DFT results

hexagonal YPdPb (space group P-62m)
functional: r²SCAN
mean Bader basin volume V_Bader of Y: 16.2 Å3
mean Bader basin volume V_Bader of Pd: 24.4 Å3
mean Bader basin volume V_Bader of Pb: 27.3 Å3

triclinic Ag2CuPdCl6 (space group P1)
functional: r²SCAN+U+rVV10
mean Bader basin volume V_Bader of Ag: 19.5 Å3
mean Bader basin volume V_Bader of Cu: 11.8 Å3
mean Bader basin volume V_Bader of Pd: 18.1 Å3
mean Bader basin volume V_Bader of Cl: 25.7 Å3

monoclinic Ca3SmSb3 (space group Cc)
functional: r²SCAN+rVV10
mean Bader basin volume V_Bader of Ca: 15.2 Å3
mean Bader basin volume V_Bader of Sm: 21.4 Å3
mean Bader basin volume V_Bader of Sb: 47.3 Å3

tetragonal Cu2Au6Ga (space group P4_2/mnm)
functional: r²SCAN
mean Bader basin volume V_Bader of Cu: 11.2 Å3
mean Bader basin volume V_Bader of Au: 18.3 Å3
mean Bader basin volume V_Bader of Ga: 11.2 Å3

trigonal MgTi3S6 (space group P-3m1)
functional: r²SCAN+rVV10
mean Bader basin volume V_Bader of Mg: 5.3 Å3
mean Bader basin volume V_Bader of Ti: 9.3 Å3
mean Bader basin volume V_Bader of S: 25.2 Å3

orthorhombic Sr2MgNpS5 (space group Cmc2_1)
functional: r²SCAN
mean Bader basin volume V_Bader of Sr: 19.1 Å3
mean Bader basin volume V_Bader of Mg: 6.1 Å3
mean Bader basin volume V_Bader of Np: 19.2 Å3
mean Bader basin volume V_Bader of S: 31.3 Å3

Sr2NiZn (space group R3m)
functional: r²SCAN+rVV10
mean Bader basin volume V_Bader of Sr: 34.7 Å3
mean Bader basin volume V_Bader of Ni: 28.1 Å3
mean Bader basin volume V_Bader of Zn: 25.4 Å3

orthorhombic TaRh6Ga5 (space group Cmmm)
functional: r²SCAN
mean Bader basin volume V_Bader of Ta: 12.2 Å3
mean Bader basin volume V_Bader of Rh: 16.5 Å3
mean Bader basin volume V_Bader of Ga: 11.3 Å3

triclinic C4H5ON2I (space group P-1)
functional: r²SCAN+rVV10
mean Bader basin volume V_Bader of C: 8.7 Å3
mean Bader basin volume V_Bader of H: 5.6 Å3
mean Bader basin volume V_Bader of O: 13.4 Å3
mean Bader basin volume V_Bader of N: 15.4 Å3
mean Bader basin volume V_Bader of I: 44.0 Å3

hexagonal Ti2ZnC (space group P6_3/mmc)
functional: r²SCAN
mean Bader basin volume V_Bader of Ti: 10.1 Å3
mean Bader basin volume V_Bader of Zn: 21.6 Å3
mean Bader basin volume V_Bader of C: 13.0 Å3

Yb6TeO12 (space group R-3)
functional: r²SCAN
mean Bader basin volume V_Bader of Yb: 12.2 Å3
mean Bader basin volume V_Bader of Te: 8.7 Å3
mean Bader basin volume V_Bader of O: 13.6 Å3

monoclinic Sr2AmRuO6 (space group P2_1/c)
functional: r²SCAN
mean Bader basin volume V_Bader of Sr: 16.4 Å3
mean Bader basin volume V_Bader of Am: 15.6 Å3
mean Bader basin volume V_Bader of Ru: 10.5 Å3
mean Bader basin volume V_Bader of O: 13.3 Å3

CeVF6 (space group C2/m)
functional: r²SCAN+U
mean Bader basin volume V_Bader of Ce: 19.0 Å3
mean Bader basin volume V_Bader of V: 7.8 Å3
mean Bader basin volume V_Bader of F: 17.1 Å3

tetragonal La5PdSe4 (space group I4/mmm)
functional: r²SCAN+rVV10
mean Bader basin volume V_Bader of La: 23.4 Å3
mean Bader basin volume V_Bader of Pd: 33.6 Å3
mean Bader basin volume V_Bader of Se: 32.5 Å3

monoclinic Cs3La2BiSe6 (space group C2/m)
functional: r²SCAN+rVV10
mean Bader basin volume V_Bader of Cs: 38.7 Å3
mean Bader basin volume V_Bader of La: 22.5 Å3
mean Bader basin volume V_Bader of Bi: 24.6 Å3
mean Bader basin volume V_Bader of Se: 39.0 Å3

hexagonal KBaLaF6 (space group P-6)
functional: r²SCAN
mean Bader basin volume V_Bader of K: 19.0 Å3
mean Bader basin volume V_Bader of Ba: 22.3 Å3
mean Bader basin volume V_Bader of La: 17.4 Å3
mean Bader basin volume V_Bader of F: 14.7 Å3

orthorhombic K3TlAs2 (space group Ibam)
functional: r²SCAN+rVV10
mean Bader basin volume V_Bader of K: 25.2 Å3
mean Bader basin volume V_Bader of Tl: 26.9 Å3
mean Bader basin volume V_Bader of As: 49.7 Å3

Y2ZnAl3 (space group Fmmm)
functional: r²SCAN
mean Bader basin volume V_Bader of Y: 16.8 Å3
mean Bader basin volume V_Bader of Zn: 24.7 Å3
mean Bader basin volume V_Bader of Al: 22.3 Å3

tetragonal KAu4In2 (space group I4/mcm)
functional: r²SCAN
mean Bader basin volume V_Bader of K: 21.0 Å3
mean Bader basin volume V_Bader of Au: 24.7 Å3
mean Bader basin volume V_Bader of In: 20.5 Å3

trigonal BaHgPaCl6 (space group P-31c)
functional: r²SCAN+rVV10
mean Bader basin volume V_Bader of Ba: 29.2 Å3
mean Bader basin volume V_Bader of Hg: 44.6 Å3
mean Bader basin volume V_Bader of Pa: 19.8 Å3
mean Bader basin volume V_Bader of Cl: 35.9 Å3

Bi2FeGaO6 (space group P21/c)
functional: r²SCAN+U
mean Bader basin volume V_Bader of Bi: 16.3 Å3
mean Bader basin volume V_Bader of Fe: 7.5 Å3
mean Bader basin volume V_Bader of Ga: 6.9 Å3
mean Bader basin volume V_Bader of O: 11.9 Å3

Ti2Rh2Zn3 (space group C2/m)
functional: r²SCAN
mean Bader basin volume V_Bader of Ti: 10.0 Å3
mean Bader basin volume V_Bader of Rh: 20.7 Å3
mean Bader basin volume V_Bader of Zn: 13.9 Å3

orthorhombic Sr3Ti2O6 (space group Immm)
functional: r²SCAN+U
mean Bader basin volume V_Bader of Sr: 16.5 Å3
mean Bader basin volume V_Bader of Ti: 10.3 Å3
mean Bader basin volume V_Bader of O: 14.2 Å3

tetragonal thallium selenoiodide (space group P4/mnc)
functional: r²SCAN+rVV10
mean Bader basin volume V_Bader of Tl: 32.6 Å3
mean Bader basin volume V_Bader of Se: 30.3 Å3
mean Bader basin volume V_Bader of I: 44.5 Å3

monoclinic Sr4Ca8Mg (space group C2/m)
functional: r²SCAN
mean Bader basin volume V_Bader of Sr: 32.7 Å3
mean Bader basin volume V_Bader of Ca: 47.9 Å3
mean Bader basin volume V_Bader of Mg: 75.2 Å3

monoclinic LaPdGa11 (space group C2/m)
functional: r²SCAN
mean Bader basin volume V_Bader of La: 23.6 Å3
mean Bader basin volume V_Bader of Pd: 18.8 Å3
mean Bader basin volume V_Bader of Ga: 17.9 Å3

tetragonal MnRhSnO6 (space group P4_2nm)
functional: r²SCAN+U
mean Bader basin volume V_Bader of Mn: 6.9 Å3
mean Bader basin volume V_Bader of Rh: 10.8 Å3
mean Bader basin volume V_Bader of Sn: 9.6 Å3
mean Bader basin volume V_Bader of O: 11.4 Å3

PrP2 (space group P21/c)
functional: r²SCAN
mean Bader basin volume V_Bader of Pr: 20.0 Å3
mean Bader basin volume V_Bader of P: 23.3 Å3

trigonal Rb3BaNi2F9 (space group P-3m1)
functional: r²SCAN+U
mean Bader basin volume V_Bader of Rb: 24.7 Å3
mean Bader basin volume V_Bader of Ba: 24.6 Å3
mean Bader basin volume V_Bader of Ni: 8.9 Å3
mean Bader basin volume V_Bader of F: 14.9 Å3

orthorhombic CoNiSi (space group Pnma)
functional: r²SCAN
mean Bader basin volume V_Bader of Co: 10.8 Å3
mean Bader basin volume V_Bader of Ni: 10.7 Å3
mean Bader basin volume V_Bader of Si: 10.4 Å3

ZrCo2Si2 (space group I4/mmm)
functional: r²SCAN
mean Bader basin volume V_Bader of Zr: 13.4 Å3
mean Bader basin volume V_Bader of Co: 12.9 Å3
mean Bader basin volume V_Bader of Si: 13.6 Å3

monoclinic Ca3Ag2Au4 (space group C2/m)
functional: r²SCAN
mean Bader basin volume V_Bader of Ca: 14.1 Å3
mean Bader basin volume V_Bader of Ag: 23.4 Å3
mean Bader basin volume V_Bader of Au: 28.8 Å3